DFT results

Q: What does r2SCAN+D3(BJ) give for Rb2SeBr3Cl3 [R-3m, #166] (remark: doubtful)?
A: The mean electron mass is 0.46 electron masses.

Task: estimate the PBE+D3 result for the (100) surface of SnCO4 [I-4] (4.8 Å film).
Answer: electron affinity 5.96 eV

Q: What does SevenNet-0 (machine-learned potential) give for L21 AlFeCo2(110) (film thickness 6.0 Å)?
A: The surface energy is 2.39 J/m².

Q: What does DFT-LDA give for AuSe(010) [C2/m, #12] (film thickness 3.7 Å)?
A: The work function is 4.43 eV.

Q: What does LDA (VWN) give for a sheet of 1T-PtSe2 [P-3m1] (2 layers) (remark: doubtful: it includes the strain energy of another functional's geometry)?
A: The cleavage energy is 0.44 J/m².

Q: What does PET-OMat-S+D3(BJ) (machine-learned potential) give for a nanosheet of beta-InSe (thickness 1 layer)?
A: The energy of formation is -0.42 eV per atom.

Task: estimate the GGA-PBEsol result for InScN2(11-20) [P3m1, #156] (film thickness 8.9 Å) (remark: doubtful: it includes the strain energy of another functional's geometry).
Answer: surface energy 1.54 J/m²

Q: What does rev-vdW-DF2 give for a (010)-oriented slab of CuCoSi2 (thickness t ≈ 11 Å (ordered-cell indices))?
A: The density of states within about 0.2 eV of the Fermi level is 0.500 states/eV per atom.

Task: estimate the GGA-PBE result for the Fe(Mg) defect in ZnMgSe2 [P-4m2, #115] (1 out of 8).
Answer: net spin moment of the cell 4 μB and largest spin moment on one atom 3.171 μB

Q: What does PBE+D3(BJ) give for Pb2Cs2BrCl5 [I4/mmm, #139] (remark: doubtful: it includes the strain energy of another functional's geometry)?
A: The energy of mixing from CsPbBr3 and CsPbCl3 in the Pm-3m structure is 1.756 meV/atom.

Task: estimate the PBE+D3(BJ) result for InGaSe2 [Pm].
Answer: energy of formation -0.51 eV per atom

As measured, bulk AlSrSi (phase not stated) has a band gap of 0 eV (a metal, no gap).
Q: What does r²SCAN give for AlSrSi(11-20) [P-6m2, #187] (film thickness 4.2 Å)?
A: The theoretical band gap is 0.00 eV.

Q: What does PET-OMat-S (machine-learned potential) give for NiPtGeSi(100) [Pmn2_1, #31] (film thickness 3.5 Å)?
A: The surface energy is 1.03 J/m².

Task: estimate the PBE+D3 result for In2Al3As5 [Imm2].
Answer: mean electron mass 0.07 electron masses

Q: What does GGA-PBE give for the V(P)^{×} defect in wurtzite AlP [P6_3mc, #186] (36-atom supercell)?
A: The theoretical gap between filled and empty levels is 0.000 eV.

Q: What does r2SCAN+rVV10 give for a nanosheet of hexagonal graphite (C) (N = 2 layers)?
A: The cleavage energy is 0.40 J/m².